Simulation summary

BaPdAl intermetallic in Pbcm | r2SCAN meta-GGA | bulk modulus B 40 GPa
magnesium cobalt iridium boride (Mg$_{2}$CoIr$_{5}$B$_{2}$) in P4/mbm | r2SCAN meta-GGA | bulk modulus B 237 GPa
Ba5SrLa2Fe4O15 in Cc | r2SCAN+U | bulk modulus B 94 GPa
Ni13Pd2 in P-1 | r2SCAN meta-GGA | bulk modulus B 201 GPa
magnesium zirconium oxide (Mg$_{2}$Zr$_{5}$O$_{12}$) in P$\bar{1}$ | r2SCAN meta-GGA | bulk modulus B 184 GPa
BaCa2Zn in P4mm | r2SCAN meta-GGA | bulk modulus B 19 GPa
La$_{4}$Ru intermetallic in I4$_{1}$/amd | GGA-PBEsol | bulk modulus B 34 GPa
BaSi in Cmcm | r2SCAN meta-GGA | bulk modulus B 35 GPa
Bi4Te3S3 in R3m | r2SCAN+rVV10 | bulk modulus B 33 GPa
Th2C2S in C2/c | r2SCAN meta-GGA | bulk modulus B 108 GPa
orthorhombic Ca$_{2}$Si in Pnma | r2SCAN meta-GGA | bulk modulus B 39 GPa
yttrium gold selenide (Y$_{2}$AuSe) in Cmcm | r2SCAN meta-GGA | bulk modulus B 84 GPa
double perovskite Ca2FeMoO6 | r2SCAN+U | bulk modulus B 149 GPa
Sc$_{3}$ZrBN$_{3}$ in Pm$\bar{3}$m | r2SCAN meta-GGA | bulk modulus B 193 GPa
Ag$_{16}$Hg$_{8}$NiSi$_{7}$O$_{32}$ in P1 | r2SCAN meta-GGA | bulk modulus B 67 GPa
thulium tungsten carbide (TmWC$_{2}$) in Pnma | r2SCAN meta-GGA | bulk modulus B 225 GPa